DFT results

monoclinic Ba$_{4}$Bi$_{3}$SbZn$_{2}$ [Cm, #8] | HSE06 | E$_{mix}$ (ref. Ba$_{2}$ZnBi$_{2}$ and Ba$_{2}$ZnSb$_{2}$, both Cmc21) 0.277 meV per atom